{"compound": "sodium hexafluoroiridate(IV) (Na2IrF6)", "space_group": "P-31m, #162", "method": "DFT (r2SCAN)", "mean atomic volume [A^3/atom]": 13.2}
{"compound": "BaAu3Sb (barium gold antimonide)", "space_group": "P4/nmm, #129", "method": "DFT (r2SCAN)", "mean atomic volume [A^3/atom]": 25.6}